[SevenNet-l3i5 (machine-learned potential)] NbW2Mo2 in Cm: lowest optical phonon at the zone centre (negative if imaginary) = 91.76 cm⁻¹
[PBE+D3(BJ)] 6R-tantalum disulfide, isolated sheet, 1 layer: density of states within about 0.2 eV of the Fermi level = 0.492 states/eV per atom
[PET-MAD-S 1.6 (machine-learned potential)] InGa2B3N3P3 in P31m: energy of formation = -0.44 eV per atom
[LDA] Cu₃Sn intermetallic in No. 194, (0001) surface, 8.4 Å film: density of states within about 0.2 eV of the Fermi level = 0.273 states/eV per atom
[r2SCAN] PdNi intermetallic in No. 12, (001) surface, 17.3 Å film: net moment = 0.59 μB per atom
[r²SCAN+rVV10] ZnPS₃ in No. 12, isolated sheet, 2 layers: ionization potential = 6.30 eV
[PW91] YCu intermetallic in No. 221, (110) surface, 14.5 Å film: density of states within about 0.2 eV of the Fermi level = 0.743 states/eV per atom
[PET-MAD-S 1.6 (machine-learned potential)] PtGeSe in No. 29, (100) surface, 12.0 Å film: surface energy = 1.04 J/m²